{"compound": "Ge4Bi3SbS4Te6", "space_group": "Cm", "method": "rev-vdW-DF2", "mean distance from Bi to its 3 nearest neighbours [Å]": 2.857, "mean distance from Sb to its 3 nearest neighbours [Å]": 2.981}
{"compound": "K8Na4P2BiSb", "space_group": "Imm2, #44", "method": "GGA-PBEsol", "mean distance from Bi to its 3 nearest neighbours [Å]": 3.151}
{"compound": "lanthanum lithium bismuth antimonide La3Li3Bi3Sb", "space_group": "Cc, #9", "method": "GGA-PBEsol", "mean distance from Bi to its 3 nearest neighbours [Å]": 2.790, "mean distance from Sb to its 3 nearest neighbours [Å]": 2.765}
{"compound": "Al2YBiO6", "space_group": "Cm", "method": "HSE", "mean distance from Bi to its 3 nearest neighbours [Å]": 2.167, "mean distance from Y to its 3 nearest neighbours [Å]": 2.136}
{"compound": "Rb4Na2BiAs", "space_group": "C2/m", "method": "GGA-PBEsol", "mean distance from Bi to its 3 nearest neighbours [Å]": 3.311, "mean distance from As to its 3 nearest neighbours [Å]": 3.146}
{"compound": "Ba4Zn4P2BiSbO2", "space_group": "P1", "method": "r²SCAN", "mean distance from Bi to its 3 nearest neighbours [Å]": 2.776}
{"compound": "Bi5As3Te6", "space_group": "Pm, #6", "method": "GGA-PBEsol", "mean distance from Bi to its 3 nearest neighbours [Å]": 3.004, "mean distance from As to its 3 nearest neighbours [Å]": 2.840}